Computed values

- NpNi2Ge2 in I4/mmm, (100) surface, 4.0 Å film: HSE06 (remark: not the ground state) computed energy band gap 0.0 eV
- rhombohedral CBiO₃ in R-3m, two-dimensional (2D) nanosheet, 2 layers: HISS computed energy band gap 3.4 eV
- tetragonal BaMg (110) surface in P4/mmm, 12.2 Å film: HSE12s workfunction 2.5 eV
- BaPdInSn2, (100) film, about 10 Å thick (on the ordered crystal's own axes), with Cd for the outermost In: LDA (remark: doubtful) density of states N(E) averaged over approximately EF ± 0.2 eV 0.431 states/eV per atom